VW3N4 (space group Imm2), (100) surface, 4.2 Å film by r²SCAN -> E_surf 2.54 J m⁻²
tetragonal La2Mg3Ba (space group P4/mmm, No. 123) by BLYP -> average volume per atom 35.4 Å^3/atom
rhombohedral Fe6ScGe4 (space group R-3m, No. 166), (0001) surface, 6.5 Å thin film by r²SCAN (remark: not the ground state) -> vacuum work function 5.23 eV
triclinic ordered Cs0.5K0.25Rb0.25InO (space group P1, No. 1) by GGA-PBEsol -> directionally averaged hole effective mass (harmonic mean) 1.075 m_0, energy of mixing ΔE_mix (reference states: CsRbIn2O2 and CsKIn2O2, both in space group Cm) 0.479 meV/atom
SrLaAg10 (space group Pmmm), neutral Ag vacancy (site 2 of 5), 24-atom cell by HISS -> DOS near E_F (about ±0.4 eV) 0.389 states/eV per atom
orthorhombic Mn3Zr2Ge4 (space group Fmmm, No. 69) by r2SCAN-L -> DOS near E_F (about ±0.4 eV) 0.426 states/eV per atom, spin polarization near E_F 11.54 %, largest on-site spin moment 2.392 μ_B
tetragonal Zn3PdRh2 (space group P4/mmm, No. 123), neutral H interstitial, 24-atom simulation cell, with respect to the elemental phases by GGA-PBEsol -> formation energy E_f 0.12 eV
rhombohedral GaAgAu2Sc4 (space group R-3m, No. 166), (11-20) surface, 9.5 Å thin film by HSE -> DOS near E_F (about ±0.2 eV) 0.553 states/eV per atom